DFT results

zinc-blende boron monophosphide ([111] axis strained by -4.5%, remaining dimensions unchanged) was studied in GFN1-xTB (tight binding), where its elastic strain energy equals 30.53 meV per atom and its uniaxial stress (tension positive) equals -18.84 GPa.

Within PET-OMAD-S (machine-learned potential), monoclinic Ge₃Si₃N₈ (#9) (-1.2% biaxial strain parallel to (001)) is found to have an elastic strain energy of 4.068 meV per atom and a mean in-plane stress σ_∥ (positive = tensile) of -4.799 GPa.

Within rev-vdW-DF2, orthorhombic V₂WMoTe₈ (#25) (-0.75% biaxial strain parallel to (010)) is found to have an elastic strain energy of 1.234 meV per atom and a mean in-plane stress σ_∥ (positive = tensile) of -1.055 GPa.

Within PET-MAD-S 1.6+D3(BJ) (machine-learned potential), rhombohedral SnSi₆C₇ (#160) (uniaxial [0001] strain of -1.2%) is found to have an elastic strain energy of 2.426 meV per atom and a uniaxial stress (tension positive) of -5.867 GPa.

hexagonal ScInN₂ (#187) (uniaxial [0001] strain of +1.2%) was studied in PET-OMat-S (machine-learned potential), where its elastic strain energy equals 1.064 meV per atom and its uniaxial stress (tension positive) equals 1.931 GPa.

tetragonal PtH₄ (#109) (-1% biaxial strain parallel to (001)) was studied in PET-OMAD-S (machine-learned potential), where its elastic strain energy equals 0.403 meV per atom and its mean in-plane stress σ_∥ (positive = tensile) equals -0.812 GPa.

orthorhombic nickel monosilicide (#62) (uniaxial [010] strain of -1%) was studied in SevenNet-0 (machine-learned potential), where its elastic strain energy equals 0.090 meV per atom and its uniaxial stress (tension positive) equals -0.212 GPa.

Within CHGNet 0.3.0 (machine-learned potential), Ge2Si3 (Cm) (-1% biaxial strain in the (010) plane) is found to have an elastic strain energy of 1.125 meV per atom and a mean in-plane stress σ_∥ (positive = tensile) of -0.791 GPa.